First-principles data

At the DFT-r2SCAN level, NiPdIn2 [Pmm2] (+0.5% biaxial strain in the (001) plane) shows an a-axis lattice constant of 3.230 Å, a b-axis length of 4.540 Å, a c-axis length of 13.42 Å, a density of 9.988 g/cm3, an average distance from each atom to its closest neighbor of 2.726 Å and a smallest first-neighbour distance of nickel of 2.664 Å.